Q: What does LDA+SOC give for NpAs$_2$ in P4/nmm?
A: The magnetic moment per atom is 0.7 Bohr magnetons per atom.

Task: estimate the BEEF-vdW result for NpSi3 in P4/mmm.
Answer: magnetic moment per atom 0.0 Bohr magnetons per atom